First-principles data

We ran LAK on r2SCAN geometries on a Zn atom (neighbours O at 1.92, 1.97, 2.01 and 2.12 Å; nearest metal Ga at 2.80 Å; 1.83 Å from the defect) at an O vacancy (charge +1; the missing O was bonded to 1 In, 1 Ga and 1 Zn; nearest metals Ga at 1.6 Å, Zn at 1.8 Å, In at 2.0 Å, Zn at 3.4 Å and In at 3.4 Å) in a-InGaZnO4 (cooling rate 3 K/ps) (remark: a learned potential made the glass; this form is never the stable one in HSE06) and found that its local s spin magnetization inside the PAW sphere is 0.005 electrons, its p component of the local spin magnetization in the PAW sphere is 0.004 electrons and its atomic d spin population ρ_d within the PAW radius is 0.006 electrons.
When CH2OH/Ti5Si3(0001) with mixed Si/Ti termination is calculated with rev-vdW-DF2 (remark: the program warned about an electronic state), the q_ads (Bader) is -0.68 e, the ΔWF on adsorption, 1.44 nm² per adsorbate is -0.30 eV and the maximum harmonic vibrational wavenumber of the adsorbate is 3542 cm-1.
When a Zn atom (neighbours O at 1.96, 1.97 and 2.01 Å; H at 1.75 Å; nearest metal Zn at 2.74 Å; 1.75 Å from the defect) at an O vacancy holding one H (charge +1; as H on metal; the missing O was bonded to 1 In and 3 Zn; nearest metals Zn at 1.9 Å, Zn at 2.0 Å, Zn at 2.2 Å, In at 2.4 Å and Zn at 3.0 Å) in amorphous In-Zn-O with In:Zn = 1:1 is calculated with LAK ΔSCF on r2SCAN geometries (remark: not checked against measurements; a learned potential made the glass; without the cell's charged background, about 0.2 eV higher per unit of positive charge), the Zn 2p core-level shift (CLS) from the mean Zn binding energy in the pristine film is 0.43 eV.
We ran B2GP-PLYP-D3(BJ)//ωB97X-D3(BJ) on the gas-phase dissociation TiCpCl2 → TiCl2 + Cp (remark: not checked against measurements) and found that its BDE at 0 K is 4.14 eV.
When Al(N(CH3)2)Cl2 adsorbed on Al-terminated RuAl(100) is calculated with detailed balance with unit sticking on optB88-vdW//rev-vdW-DF2 (remark: the same calculation in rev-vdW-DF2 missed its lab check on binding energies), the log₁₀ of the desorption rate coefficient in s⁻¹ at 200 °C is -12.0, the log₁₀ of the desorption rate coefficient in s⁻¹ at 300 °C is -6.7 and the log₁₀ of the desorption rate coefficient in s⁻¹ at 400 °C is -2.9.
When the reaction Si-Si + HF → Si-F + H-Si of one molecule with one Si-Si bond in Si44O66 model of amorphous SiOₓ with x = 1.5 (at one 2.34 Å bond picked as typical, with the attacked Si bonded to 2 O and 2 Si, and the leaving Si to 4 Si at angles of 96°, 97° and 104° to the bond) is calculated with r2SCAN on r2SCAN+rVV10 geometries (remark: barely checked against measurements; the glass is a bond-switching model; other bonds change too; probably about 0.2 eV too low, to judge by coupled cluster on molecules), the TS energy (relative to the isolated molecule and bare glass) is 1.39 eV and the E_TS − E(lowest state of the molecule beside the bond) is 1.35 eV.
We ran r2SCAN meta-GGA on an O atom (bonded to 2 Ga and 1 Zn at 1.81 to 1.92 Å) in amorphous In-Ga-Zn oxide (In:Ga:Zn = 1:4:1) (defect-free, quenched sample 2) (remark: such values missed their lab check; a learned potential made the glass) and found that its ¹⁷O quadrupole coupling constant (C_Q) is 4.83 MHz and its η (EFG) is 0.53.
When the elementary step SiOH* → OH* + Si* on the Si-terminated (110) surface of Mo5Si3 is calculated with rev-vdW-DF2, the d(O–Si) at the transition state for the bond being cleaved is 2.71 Å, the ν‡ (magnitude of the imaginary frequency, fixed slab) is 81 cm-1, the net charge on the adsorbate at the saddle point (Bader partitioning) is -0.61 e and the E_ZPE(TS) − E_ZPE(IS) is -0.03 eV.